Calculated properties

| Compound | Space group | System | Functional | Remark | Result |
|---|---|---|---|---|---|
| rhombohedral ZnVF6 | R-3m | - | DFT-PBEsol | without LO-TO splitting | top optical phonon 583 cm-1 |
| tetragonal BiCuSeO | P4/nmm | P = 12 GPa | DFT-PBEsol | - | lowest optical phonon at the zone centre (negative if imaginary) 71.53 cm⁻¹ |
| SrCuZn2Ga | Imm2 | - | PBEsol+D3(BJ) | - | density of states within about 0.2 eV of the Fermi level 0.501 states/eV per atom |
| trigonal Nb3Ta2Mo4 | P-3m1 | - | rev-vdW-DF2 | - | volume 16.7 Å³/atom |
| hexagonal HfAuAl | P-62m | - | DFT-PBEsol | - | volume 18.0 Å³/atom |
| tetragonal Li2PbGeTe4 | I-42m | - | DFT-HSE06 | - | computed band gap 1.11 eV |
| orthorhombic Pb3ZnSSe3 | Amm2 | - | DFT (LDA) | - | energy of formation -0.48 eV/atom |
| MgZnIn4O8 | F-43m | -2.25% uniaxial strain along [111] | r2SCAN+rVV10 | - | volume 12.5 Å³/atom |